Simulation summary

magnesium zinc selenide (Mg₇ZnSe₈) (Cmmm) by MACE-MPA-0 (machine-learned potential) => arithmetic mean of the Voigt and Reuss shear moduli 39.94 GPa, VRH-averaged elastic modulus E 98.85 GPa, Poisson's ratio ν_H in the Hill approximation 0.237, polycrystalline longitudinal elastic wave velocity v_l 5.159 km s⁻¹, shear sound speed (polycrystalline) 3.027 km s⁻¹, θ_D^el 364.2 K